According to r2SCAN+U, tetragonal CoGeO₄Zn (P4₁22) (calculated at 600 K) has a κ_L of 7.7 W m-1 K-1, a κ_L (isotopically pure) of 7.7 W m-1 K-1, a phonon thermal conductivity κ_ph in grains of size 100 nm of 4.7 W m-1 K-1, a phonon thermal diffusivity of 2.1 mm²/s, a C_V/V of 3.68 MJ/(m³ K) and a heat-capacity-weighted anharmonic linewidth-to-frequency ratio in percent of 3.3. At the r2SCAN+rVV10 level, triclinic As₂OS₂ (P1) (calculated at 300 K) shows a κ_L along a of 1.8 W m-1 K-1, a lattice thermal conductivity κ_l in the b direction of 1.1 W m-1 K-1 and a lattice thermal conductivity along the c axis of 2.0 W m-1 K-1. At the r2SCAN+U level, orthorhombic Ga₂MnO₈W (Cmmm) (calculated at 600 K) shows a κ_L along a of 4.3 W m-1 K-1, a lattice thermal conductivity κ_l in the b direction of 2.6 W m-1 K-1 and a lattice thermal conductivity along the c axis of 4.7 W m-1 K-1. According to DFT (r2SCAN), monoclinic CuO₄Se (P2₁/m) (calculated at 300 K) has a κ_L of 3.4 W m-1 K-1, a κ_L (isotopically pure) of 3.4 W m-1 K-1, a phonon thermal conductivity κ_ph in grains of size 100 nm of 2.8 W m-1 K-1, a phonon thermal diffusivity of 1.4 mm²/s, a C_V/V of 2.51 MJ/(m³ K) and a heat-capacity-weighted anharmonic linewidth-to-frequency ratio in percent of 2.7. According to DFT (r2SCAN), orthorhombic CuIrS₄Sn (Imma) (calculated at 300 K) has a κ_L of 7.2 W m-1 K-1, a κ_L (isotopically pure) of 7.3 W m-1 K-1, a phonon thermal conductivity κ_ph in grains of size 100 nm of 3.8 W m-1 K-1, a phonon thermal diffusivity of 3.7 mm²/s, a C_V/V of 1.96 MJ/(m³ K) and a heat-capacity-weighted anharmonic linewidth-to-frequency ratio in percent of 1.2. According to DFT (r2SCAN), stannite Cu₂MnSe₄Sn (calculated at 300 K) has a κ_L of 4.8 W m-1 K-1, a κ_L (isotopically pure) of 4.8 W m-1 K-1, a phonon thermal conductivity κ_ph in grains of size 100 nm of 2.2 W m-1 K-1, a phonon thermal diffusivity of 2.9 mm²/s, a C_V/V of 1.67 MJ/(m³ K) and a heat-capacity-weighted anharmonic linewidth-to-frequency ratio in percent of 3.2. At the DFT (r2SCAN) level, triclinic O₇S₂Zn₂ (P-1) (calculated at 300 K) shows a κ_L along a of 1.3 W m-1 K-1, a lattice thermal conductivity κ_l in the b direction of 1.7 W m-1 K-1 and a lattice thermal conductivity along the c axis of 2.0 W m-1 K-1. At the r2SCAN+rVV10 level, trigonal Br₂Mg (P-3m1) (calculated at 300 K) shows a κ_L of 4.5 W m-1 K-1, a κ_L (isotopically pure) of 4.5 W m-1 K-1, a phonon thermal conductivity κ_ph in grains of size 100 nm of 3.5 W m-1 K-1, a phonon thermal diffusivity of 3.0 mm²/s, a C_V/V of 1.48 MJ/(m³ K) and a heat-capacity-weighted anharmonic linewidth-to-frequency ratio in percent of 4.2.